Formula & Symmetry & Functional & Remark & Energy of mixing from CaLa2SnN and CaLa2SnC in the P4/mmm structure [meV/atom] \\
\hline
Ca2La4Sn2CN & I4/mmm & r2SCAN & doubtful: the cell and its end members may not have kept one structure & -9.113 \\